Calculated properties

| compound | case | method | remark | result |
|---|---|---|---|---|
| CH3OH* → CH2OH* + H* on Ir(211) already carrying 1.8 × 10¹⁴ CH2CHCH2/cm² | supercell area of 1.09 nm² | harmonic transition-state theory on optB88-vdW//rev-vdW-DF2 | the same calculation in rev-vdW-DF2 missed its lab check on clean surfaces' barriers | log10 of the rate constant of the forward reaction in s⁻¹ at 200 °C 7.2; log10 of the rate constant of the forward reaction in s⁻¹ at 300 °C 8.2; log10 of the rate constant of the forward reaction in s⁻¹ at 400 °C 8.8; log10 of the site-normalized backward rate constant in s⁻¹ at unit coverages, 300 °C 2.0 |
| *Rh(CH2CHCH2)3 → *Rh(CH2CHCH2)2(CH2CHCH) + *H on Rh(111) predosed with hydrogen to 5.1 atoms nm⁻² | supercell area of 1.57 nm² | harmonic transition-state theory on RPBE//rev-vdW-DF2 | the barrier may be far too high, as the path may not begin at the reactant's lowest pose; the barrier may be too low, as DFT didn't follow the whole path; may be too fast, as any rise to the separated fragments isn't counted; the reactant is unbound in this method, so this means little | log10 of the rate constant of the forward reaction in s⁻¹ at 200 °C 9.7; log10 of the rate constant of the forward reaction in s⁻¹ at 300 °C 10.4; log10 of the rate constant of the forward reaction in s⁻¹ at 400 °C 10.9 |
| the reaction Mo(PhEt)* → Mo(cyclo[C(CHCH3)CHCHCHCHCH])* + H* on Mo(321) | PhEt: ethylbenzene | harmonic transition-state theory on r2SCAN+rVV10//rev-vdW-DF2 | the same calculation in rev-vdW-DF2 missed its lab check on barriers; an adsorbate's ring lies on the surface, and has nearly left its metal; the barrier may be too low, as DFT didn't follow the whole path | log10 of the rate constant of the forward reaction in s⁻¹ at 200 °C 9.1; log10 of the rate constant of the forward reaction in s⁻¹ at 300 °C 9.8; log10 of the rate constant of the forward reaction in s⁻¹ at 400 °C 10.4 |
| *HCHO → *HCO + *H on NiAl(100) (Al-terminated) | - | harmonic transition-state theory on rev-vdW-DF2 | this method missed its lab check on barriers | log10 of the rate constant of the forward reaction in s⁻¹ at 200 °C 6.3; log10 of the rate constant of the forward reaction in s⁻¹ at 300 °C 7.6; log10 of the rate constant of the forward reaction in s⁻¹ at 400 °C 8.4; log10 of the site-normalized backward rate constant in s⁻¹ at unit coverages, 300 °C 3.9; log10 γ at 300 °C, γ = reaction probability per gas-surface collision 0.0 |
| C–SiI bond scission in cyclo[C(CH2CH3)(SiI)CHCHCHCH]* giving (EtCp)* + SiI* on Ni/Si-terminated NiSi(010) (lattice axes b < a < c) | - | harmonic transition-state theory on r2SCAN+rVV10//rev-vdW-DF2 | the same calculation in rev-vdW-DF2 missed its lab check on barriers | log10 of the rate constant of the forward reaction in s⁻¹ at 200 °C 0.1; log10 of the rate constant of the forward reaction in s⁻¹ at 300 °C 2.7; log10 of the rate constant of the forward reaction in s⁻¹ at 400 °C 4.4; log10 of the site-normalized backward rate constant in s⁻¹ at unit coverages, 300 °C -1.0 |
| (CH3)3CNH2* → CH3C(CH2)(CH3)NH2* + H* on Ru(0001) already carrying 2.0 × 10¹⁴ CH2CHCHCH2/cm² | supercell area of 1.02 nm² | harmonic transition-state theory on rev-vdW-DF2 | this method missed its lab check on clean surfaces' barriers; may be too fast, as any rise to the separated fragments isn't counted | log10 of the rate constant of the forward reaction in s⁻¹ at 200 °C 6.0; log10 of the rate constant of the forward reaction in s⁻¹ at 300 °C 7.1; log10 of the rate constant of the forward reaction in s⁻¹ at 400 °C 7.9 |
| elementary step AlI2* + NiCl2* → AlClI2* + NiCl* on Al-terminated Ni2Al3(10-11) | - | harmonic transition-state theory on RPBE//rev-vdW-DF2 | close to its periodic image, so may depend on the cell's size; the barrier may be far too high, as the top wasn't joined to the reactant; no saddle, as the path falls straight to the products | log10 of the forward rate constant in site⁻¹ s⁻¹ at 200 °C and unit coverages 1.9; log10 of the forward rate constant in site⁻¹ s⁻¹ at 300 °C and unit coverages 3.7; log10 of the forward rate constant in site⁻¹ s⁻¹ at 400 °C and unit coverages 4.9; log10 of the site-normalized backward rate constant in s⁻¹ at unit coverages, 300 °C 1.8 |
| Si2Cl6* → SiCl2SiCl3* + Cl* on the Si-terminated CoSi2(111) surface with 0.7 iPr-DAD/nm² preadsorbed | 1.49 nm² cell, iPr-dad: 1,4-diisopropyl-1,4-diazabutadiene | harmonic transition-state theory on RPBE//rev-vdW-DF2 | may be too fast, as any rise to the separated fragments isn't counted; the reactant is unbound in this method, so this means little | log10 of the rate constant of the forward reaction in s⁻¹ at 200 °C -5.0; log10 of the rate constant of the forward reaction in s⁻¹ at 300 °C -2.0; log10 of the rate constant of the forward reaction in s⁻¹ at 400 °C 0.0 |